{"formula": "Ti₂PbSrO₆", "sg": "P4/mmm, #123", "case": "+2% biaxial strain in the (001) plane, other dimensions held", "xc": "r2SCAN", "remark": "doubtful", "electron effective mass [electron masses]": 0.70}
{"formula": "BaSnZr2O6", "sg": "Pmm2", "xc": "PBEsol", "electron effective mass [electron masses]": 0.79}
{"formula": "In₄TeSeS₂", "case": "nanosheet, -1% uniaxial strain in its plane, at right angles to a shortest lattice vector", "xc": "PBE", "electron effective mass [electron masses]": 0.21}
{"formula": "MgZnSe2", "sg": "P3m1", "xc": "LDA", "electron effective mass [electron masses]": 0.13}
{"formula": "HfSiC₂", "sg": "R3m, #160", "xc": "LDA (VWN)", "remark": "doubtful", "electron effective mass [electron masses]": 0.56}
{"formula": "Ruddlesden-Popper SnSr₂O₄", "sg": "I4/mmm, #139", "xc": "GLLB-SC", "electron effective mass [electron masses]": 0.42}
{"formula": "ScCdInO4", "sg": "R3m", "xc": "r2SCAN", "electron effective mass [electron masses]": 0.28}
{"formula": "NaInTe2", "sg": "I4/mcm", "case": "at 1 GPa", "xc": "r2SCAN", "electron effective mass [electron masses]": 0.24}